We ran DFT-PBEsol on NbP in I41md (+1.5% biaxial strain in the (110) plane) and found that its lattice strain Δd/d$_{0}$ of the (110) planes is -0.610 %.

We ran DFT-PBEsol on Co$_{2}$Ni$_{2}$SiGe$_{3}$ in Pm, No. 6 (uniaxial strain ε = -3% along [010]) and found that its largest Ni–ligand distance in the first coordination shell is 2.855 Å and its average strain perpendicular to the loading direction is 1.225 %.

When TiIrCo$_{2}$ in P4/mmm, No. 123 (ε$_{biax}$ = +0.5% in the (110) plane) is calculated with DFT-r2SCAN, the V/N is 12.4 Å^3/atom.

When BaPbTi2O6 in Pmm2 (on the lattice of SrPbTi2O6) is calculated with DFT-PBE, the ⟨d$_{NN}$⟩ is 2.014 Å and the Ba-site bond length averaged over the 8 nearest neighbours is 2.768 Å.

When La$_{2}$FeTiS$_{6}$ in Fm$\bar{3}$m, No. 225 (under 6 GPa) is calculated with DFT-PBE (remark: doubtful), the DOS within ~0.2 eV of E$_{F}$ is 0.202 states/eV per atom.

We ran DFT-PBEsol on Nb in Im-3m and found that its bulk modulus K is 188 GPa. Experimentally, it has a bulk modulus of 170.2 GPa (298 K, isothermal).

When CaGa$_{2}$As$_{2}$ in R$\bar{3}$m, No. 166 (uniaxial strain ε = +1% along [11$\bar{2}$0]) is calculated with DFT-PBE (remark: without LO-TO splitting), the highest Γ-point phonon frequency is 263 cm⁻¹.

We ran DFT-PBEsol on a sheet of TaMoTe4 and found that its DOS within ~0.2 eV of E$_{F}$ is 0.329 states/eV per atom.

When kochkarite (PbBi4Te7) in P-3m1 (at 4 GPa) is calculated with DFT (LDA), the theoretical E$_{g}$ is 0.25 eV. Experimentally, PbBi4Te7 (P-3m1) at ambient pressure has a band gap of 0.2 eV.

We ran HSE06@PBE on a two-dimensional structure of MoO$_{3}$ (under an in-plane biaxial strain of -1%) and found that its CBM depth below vacuum is 6.22 eV.

We ran DFT-r2SCAN on Mg4IBr7 in Cm and found that its Mg-site bond length averaged over the 6 nearest neighbours is 2.717 Å.

When PbSi$_{3}$O$_{8}$ in Cmmm, No. 65 is calculated with DFT-PBE, the ΔE$_{f}$ is -1.96 eV atom⁻¹.